DFT results

Task: estimate the HSE06+D3(BJ) result for interstitial O near the interface of amorphous Al2O3 on monolayer MoS2 (0.2 Å into the monolayer MoS2 from interface 1, bonded to 1 S at charge 0, bonded to 1 Al + 1 S at charge -2) (remark: one site in one model; one charge is only metastable; includes a wider rearrangement of the stack; not converged with the cell's size; this method missed its lab check; includes rebonding).
Answer: vertical level above valence band of monolayer MoS2 (charge -1 to 0) 1.72 eV, relaxation energy after the vertical transition (charge -1 to 0) 0.41 eV and mass-weighted displacement ΔQ between the charge states (0/-1) 9.8 amu^½ Å